Task: estimate the r²SCAN+rVV10 result for Hg2GeSiP4 (I-4).
Answer: G 43 GPa and elastic modulus 109 GPa

Q: What does DFT (PBEsol) give for YCoAl₂ (Cmcm, #63) (compare: mixture)?
A: The V_PBEsol is 17.18 Å^3/atom and the PBEsol formation enthalpy ΔHf at 0 K is -0.548 eV atom⁻¹.

Q: What does r²SCAN+rVV10 give for a (101̄0) slab of Zr₂InC MAX phase (P6₃/mmc, #194)?
A: The E_surf is 2.0 J m-2.

Q: What does r²SCAN+rVV10 give for Mg₂Au₃ (I4/mmm, #139)?
A: The average volume per atom is 17 Å^3/atom.

Task: estimate the r²SCAN+rVV10 result for Bi2O2(TeO3) (Aem2).
Answer: G 31 GPa and elastic modulus 77 GPa

Q: What does r²SCAN+rVV10 give for AgMg₂GaTe₄ (I4̄2m, #121)?
A: The elongation of the Wulff shape is 1.02, the degree of flatness of the equilibrium particle shape is 1, the percentage of total facet area from the dominant form in the equilibrium morphology is 57 %, the weighted surface energy γ̄ (Wulff shape) is 0.45 J m-2, the ΔEf (5 nm particle) is -0.534 eV atom⁻¹ and the particle sphericity from the Wulff construction is 0.92.

Task: estimate the r²SCAN+rVV10 result for a (101) slab of lithium carbide (Li₂C₂) (Immm, #71).
Answer: electron affinity at the semilocal level 1.98 eV and depth of the valence band maximum below the vacuum level in semilocal DFT 5.69 eV

Task: estimate the r2SCAN meta-GGA result for chalcopyrite silver aluminum sulfide.
Answer: calculated smallest direct gap 2.52 eV
Measurements on it find a band gap of 3.13 eV (chalcopyrite).

Q: What does r2SCAN meta-GGA give for FeAl3Si2 (Pbcn)?
A: The current spin polarisation (positive for majority spin) is 0.00 %, the min. plasma freq. over all directions is 2.12 eV, the maximum plasma frequency over all directions is 3.62 eV, the ρ0λ is 26.3 10⁻¹⁶ Ω m², the ρ0λ along the optimal transport axis is 16.5 10⁻¹⁶ Ω m² and the ρ × λ (worst-case axis) is 38.0 10⁻¹⁶ Ω m².

Q: What does r2SCAN meta-GGA give for Hf3Ta3N (Fd-3m)?
A: The average volume per atom is 18 Å^3/atom.

Task: estimate the HSE06 hybrid DFT result for Y2AgS (Cmcm).
Answer: calculated electronic band gap 0.0 eV

Task: estimate the r2SCAN meta-GGA result for a (103) slab of Ho₅AsS₄ (Immm, #71).
Answer: electron work function 2.6 eV

Q: What does r2SCAN meta-GGA give for the (111) surface of TiNbIr2 (P4/mmm)?
A: The E_surf is 2.0 J m-2.

Q: What does r²SCAN+rVV10 give for the (11-1) surface of ScRe2O6 (P21/c)?
A: The E_surf is 1.7 J m-2.

Task: estimate the HSE06 hybrid DFT result for colquiriite-type LiSAF.
Answer: calculated electronic band gap 9.8 eV
When LiSrAlF6 (P-31c) is measured, the optical gap is 10.4 eV (optical absorption edge).

Q: What does r2SCAN meta-GGA give for ScZrRu₂ (Fm3̄m, #225)?
A: The average volume per atom is 17 Å^3/atom.

Q: What does HSE06 hybrid DFT give for ordered InSb₀.₅P₀.₅ (P4̄m2, #115)?
A: The total magnetic moment per atom is 0.0 Bohr magnetons per atom.

Task: estimate the r2SCAN meta-GGA result for LaSc₁₅In₃₂O₇₂ (P3, #143).
Answer: average volume per atom 13 Å^3/atom

Q: What does a fit to the RPA's screening (on r²SCAN's bands) give for ScInS₃ (Cmc2₁, #36)?
A: The screening wavenumber is 1.24 Å⁻¹.

Q: What does r2SCAN meta-GGA give for Sc₃TcGa₂ (P3̄m1, #164)?
A: The bulk modulus B is 108 GPa.

Task: estimate the r2SCAN meta-GGA result for CeFe₆Ga₆ (Immm, #71).
Answer: heat of formation -0.2 eV atom⁻¹

Task: estimate the r2SCAN meta-GGA result for the (001) surface of LuTiSb (I4/mmm).
Answer: E_surf 0.9 J m-2

Q: What does r2SCAN meta-GGA give for Sc₆FeAs₂ (P6̄2m, #189)?
A: The heat of formation is -0.7 eV atom⁻¹.

Q: What does r2SCAN meta-GGA give for V_O⁰ in Rb₆Si₂O₇ (P2₁/c, #14) (at the O-rich extreme)?
A: The defect formation energy is 6.0 eV.

Q: What does RPBE give for SrMg₉Ag₃ (C2/m, #12) (remark: −0.15 eV and −0.36 eV on other faces)?
A: The ΔE_H (RPBE) is -0.37 eV.

Task: estimate the r²SCAN+rVV10 result for Gd2Os (I4/mmm).
Answer: theoretical density 10.92 g/cm^3, E_compound − E_competing phases 45 meV atom⁻¹, E_coh 5.86 eV atom⁻¹ and DOS at the Fermi level 0.43 per eV per atom

Task: estimate the r2SCAN meta-GGA result for CaCoO3 (C2/m).
Answer: total magnetic moment per atom 0.2 Bohr magnetons per atom

Q: What does r2SCAN meta-GGA give for a (130) slab of Y₄HfN₅ (I4, #79)?
A: The E_surf is 1.2 J m-2.

Q: What does HSE06 hybrid DFT give for Pb₆SiO₈ (F4̄3m, #216)?
A: The calculated smallest direct gap is 3.41 eV.

Task: estimate the r²SCAN+rVV10 result for Ag2CdSnTe2Se2 (Fmm2).
Answer: heat of formation -0.3 eV atom⁻¹

Q: What does r²SCAN+rVV10 give for a (112̄0) slab of Sc₂RuZn₃ (R3̄m, #166)?
A: The E_surf is 1.9 J m-2.

Task: estimate the r2SCAN meta-GGA result for Ag₂HgGeTe₂S₂ (P1, #1).
Answer: bulk modulus B 42 GPa